First-principles data

Crystal & Symmetry & Method & Remark & top zone-centre optical mode [cm-1] \\
\hline
Ni$_{4}$AlGe$_{3}$ & Im-3m & PET-OMat-S (machine-learned potential) & without LO-TO splitting & 276 \\